DFT results

The band of the Si-H stretch of SiH bonded to three Si (2 modes per cell) at the reacting site after the step SiH2Cl2(g) → SiH2Cl* + Cl* (at two bonded surface atoms (bare Ge and bare Ge)) on otherwise hydrogen-terminated Si(110) surface (cell area 1.3 nm²) was studied in rev-vdW-DF2 (remark: the product may have lower forms), where its mean internuclear distance r of the bonds taking part in the stretch equals 1.502 angstrom.
The band of the O-C stretch of CH3 bonded to O (mixed with the skeletal bend at Si bonded to C and three O; 2 modes per cell) at the reacting site after the step O-H* + SiPh(OMe)3 → O-SiPh(OMe)2* + MeOH on hydroxylated α-cristobalite SiO2(101) (single silanols, 4.9 OH/nm²) (cell area 1.6 nm²) was studied in r2SCAN+rVV10 (remark: the product may have lower forms), where its mean internuclear distance r of the bonds taking part in the stretch equals 1.435 angstrom, its Cartesian interatomic force constant along the bond equals 19.6 eV/Å² and its relative weight of the specified vibration in the band equals 44 %.
Within PBEsol, the band of the antisymmetric N-H stretch of hydrogen-bonded NH2 bonded to Si (one mode per cell) at the reacting site after the step Mo(CO)6 → Mo(CO)5* + CO on β-Si3N4(0001) with 6.0 NH2 and 6.0 NH per nm² (1.5 nm² cell) (remark: the product may have lower forms) is found to have a mean internuclear distance r of the bonds taking part in the stretch of 1.022 angstrom.